DFT results

| compound | space group | case | functional | result |
|---|---|---|---|---|
| L21 InAg2Y | - | - | r2SCAN meta-GGA | electronic DOS in a window of about ±0.2 eV centered on the Fermi energy 0.326 states/eV per atom; ⟨vF⟩ 7.681 10⁵ m/s |
| tetragonal Ni4ZrP2 | P4_2/mnm, #136 | V_Ni⁰ center, 28-atom host supercell | r2SCAN+rVV10 | electronic DOS in a window of about ±0.4 eV centered on the Fermi energy 0.682 states/eV per atom |